DFT results

Compound & Space group & Method & Result \\
\hline
RbCrPbO4 & Pnma & PBE+U & length of lattice vector a 7.997 Å; cell length b 5.843 Å; length of lattice vector c 10.71 Å \\
PtPdNi₂Si₄ & Pm & PBEsol & length of lattice vector a 5.346 Å; cell length b 3.418 Å; length of lattice vector c 5.797 Å; theoretical density 8.329 g cm⁻³; average nearest-neighbor distance ⟨d_NN⟩ 2.320 Å; β (conventional cell) 90.05 deg \\
NbTi₃O₈ & P2/m & PBE & length of lattice vector a 4.705 Å; cell length b 2.984 Å; length of lattice vector c 9.420 Å; theoretical density 4.577 g cm⁻³; average nearest-neighbor distance ⟨d_NN⟩ 1.983 Å; β (conventional cell) 90.57 deg \\
KLiNb₂O₆ & R32 & PBEsol & length of lattice vector a 5.471 Å; length of lattice vector c 13.74 Å; theoretical density 4.585 g cm⁻³; average nearest-neighbor distance ⟨d_NN⟩ 2.066 Å \\